Calculated properties

When an O atom (in C5H4F3O2, which has no bond to the surface; bonded to C; accepting 2 H bonds from N; one of 2 alike) of reacted trifluoroacetylacetone (enol) (split into C5H4F3O2 (with no bond to the surface) and H (on N)) on (0001)-oriented β-Si3N4 with surface concentrations of 6.0 × 10¹⁴ NH2/cm² and 6.0 × 10¹⁴ NH/cm² (surface concentration Γ = 0.67 nm⁻²) is calculated with r²SCAN+rVV10 (remark: other products may be lower), the O–C bond length is 1.25 Å, the minimum H-to-acceptor distance in H-bonds accepted from nitrogen donors is 1.65 Å and the Δz above the uppermost heavy atom of the adsorbate-free surface is 2.0 Å.
We ran r²SCAN+rVV10 on an O atom (bonded to C; accepting an H bond from O) of intact adsorbed acetylacetone (enol) on hydroxylated wurtzite ZnO(0001), with 5.6 bridging OH per nm² (coverage 0.92 per nm²) (remark: the slab has an unscreened polarization field; at best metastable, as a reacted form is lower; a bond of the surface opens) and found that its O–C bond length is 1.28 Å, its H···A hydrogen-bond length (accepted from O) is 1.60 Å and its Δz above the uppermost heavy atom of the adsorbate-free surface is 1.0 Å.